Calculated properties

| formula | case | functional | remark | electromechanical coupling kt² [%] |
|---|---|---|---|---|
| wurtzite GaN with Sc on 8.33% of the cation sites | stress-free, one quasi-random Ga44Sc4N48 cell | PBEsol | not checked against measurements | 2.5 |
| Ca/Zr co-substituted wurtzite AlN with cation-site fractions of 16.7% Ca and 16.7% Zr | (0001) thin film under -1% biaxial strain, one quasirandom Al32Ca8Zr8N48 supercell | PBEsol | the same calculation in r2SCAN+rVV10 missed its lab check | 9.7 |
| wurtzite GaN with Be on 16.7% of the cation sites and Zr on 16.7% of the cation sites | stress-free, one quasi-random Ga32Be8Zr8N48 cell | HSE06 | not checked against measurements | 8.9 |
| Ca/Si co-substituted wurtzite AlN with cation-site fractions of 16.7% Ca and 16.7% Si | (0001) thin film under +2% biaxial strain, one quasirandom Al32Ca8Si8N48 supercell | r2SCAN+rVV10 | this method missed its lab check | 8.0 |